Simulation summary

PBEsol on HSE06 geometries gives Cd on Ga's site next to Zn on Ga's site in wurtzite GaN (space group P63mc) (charge -1, spin 1/2, about C1 symmetry, nucleus: Ga with 4 N at 1.91 to 1.95 Å, 1.91 Å from the atom with the most spin) a quadrupole coupling eQVzz/h of ⁶⁹Ga of -9.48 MHz and a net spin on the atom (in its Voronoi cell) of -0.001 electrons.